| Crystal | Symmetry | System | Theory | Theoretical widest gap near the Fermi level [eV] | Theoretical gap between filled and empty levels [eV] |
|---|---|---|---|---|---|
| Li2LaBiSe4 | #10 | Sb replacing Se (next to 2 Bi, 1 La and 3 Li), 1 in every 16 substituted | BLYP | 0.661 | 0.000 |